First-principles data

Calculations on TlCN (P4/nmm) with HSE06 hybrid DFT yield a formation energy per atom of 0.5 eV/atom.

With r2SCAN meta-GGA, we obtain for LuMgPt (Pnma) a formation energy per atom of -1.0 eV/atom.